First-principles data

Q: What does ωB97X-D3(BJ) give for the transition state of the gas-phase oxidative addition Mo(CH2CHCHCH2)2 + NH3 → MoH(CH2CHCHCH2)2(NH2) (singlet path)?
A: The bond-breaking N···H distance is 1.48 angstrom, the Mayer bond order for the N-H bond being cleaved is 0.37, the Mo-N distance (forming bond) is 2.06 angstrom, the Mo–N Mayer bond order (forming bond) is 0.69, the Mo-H distance (forming bond) is 1.70 angstrom and the Mo–H Mayer bond order (forming bond) is 0.51.